Computed values

Crystal  Space group  System  Functional  Result  experimental value
SnMgF₄  P6₃mc  -  GGA-PBE  total magnetic moment per atom 0.0 μ_B/atom  -
AlNbB  Cmcm  -  r²SCAN  volume 13 Å^3/atom  -
LuCs₃Cl₆  R3̄c  -  GGA-PBE  enthalpy of formation -2.2 eV atom⁻¹  -
BAsO3  P1  -  r²SCAN  volume 23 Å^3/atom  -
CsBiF₆ (cesium hexafluorobismuthate)  R3̄  -  r2SCAN+rVV10  enthalpy of formation -2.5 eV atom⁻¹  -
Sc₂FeGd₂Cl₄  Cc  -  r²SCAN  density 4.55 g/cc; ΔE vs. competing phases 65 meV/atom; cohesive energy per atom 4.42 eV atom⁻¹  -
TiZnNa₂O₄  Pc  -  r²SCAN  volume 14 Å^3/atom  -
Hg₄I₇Br  Pmm2  -  HSE  calculated smallest direct gap 2.01 eV  -
Al₂HgSe₄  I4̄2m  -  HSEsol  total magnetic moment per atom 0.0 μ_B/atom  -
CoMgO₂  P4/mmm  -  r2SCAN+U  site magnetic moment (max.) 2.57 μB; magnetization 0.00 T; energy of the lowest non-ferromagnetic order relative to the ferromagnetic state -89 meV per magnetic atom  -
TaNCl  Pmmn  -  r²SCAN  density 6.94 g/cc; ΔE vs. competing phases 61 meV/atom; cohesive energy per atom 6.05 eV atom⁻¹; DOS at the Fermi level 0.27 per eV per atom  -
Ni₂LiTeO₆  R3  -  r²SCAN  volume 10 Å^3/atom  -
PbMoTi₂  P4₂/mmc  -  r²SCAN  enthalpy of formation 0.0 eV atom⁻¹  -
LiFeAs (lithium iron arsenide)  P4/nmm  -  r²SCAN  site magnetic moment (max.) 2.82 μB; magnetization 0.00 T; absolute spin polarisation at the Fermi level 0.0 %; energy of the lowest non-ferromagnetic order relative to the ferromagnetic state -121 meV per magnetic atom  -
Bi₄Pd₃Zr₃  I4̄3d  -  HSE  calculated smallest direct gap 1.02 eV  -
Ag3Ni2F7  Immm  -  r2SCAN+U  enthalpy of formation -1.7 eV atom⁻¹  -
α-cadmium sulfate  Pmn2₁  -  r²SCAN  density 4.71 g/cc; ΔE vs. competing phases -92 meV/atom; cohesive energy per atom 4.10 eV atom⁻¹  density 4.7 g/cm³ (288 K)
Ir₃Mn₃Ge₂B  P6̄2m  double counting: fixed, kelvin: 600  PBEsol+DMFT at 600 K with a fixed double counting  magnetic-ion share of the DMFT DOS at the gap edge where that share is smaller (0 if gapless or if a wide band sets the gap) 0.0 %  -
TiMn2  P63/mmc  double counting: fixed, kelvin: 600  PBEsol+DMFT at 600 K with a fixed double counting, paramagnetic  paramagnetic DMFT band gap 0.0 eV; mass enhancement m*/m from DFT+DMFT 1.4; DMFT electronic specific heat coefficient per formula unit 13.3 mJ/(mol K²); maximum persistent local magnetic moment along one axis in the paramagnetic state (DMFT) 0.5 μB; maximum DMFT instantaneous local moment √⟨m_z²⟩ 2.05 μB  -
cubic antiperovskite BiBa₃N  -  -  GGA-PBE  enthalpy of formation -0.8 eV atom⁻¹  -
PdCuSn  P63/mmc  compare: mixture  RPBE  RPBE equilibrium volume 17.33 Å^3/atom; RPBE enthalpy of formation ΔH_f at 0 K -0.190 eV atom⁻¹  -
LiMn2F6  C2  -  r2SCAN+U  site magnetic moment (max.) 4.19 μB; magnetization 0.00 T; energy of the lowest non-ferromagnetic order relative to the ferromagnetic state -6 meV per magnetic atom  -
GaPbLiF₆  P3̄1c  -  GGA-PBE  enthalpy of formation -2.6 eV atom⁻¹  -
CaAuF7  P-1  -  GGA-PBE  total magnetic moment per atom 0.0 μ_B/atom  -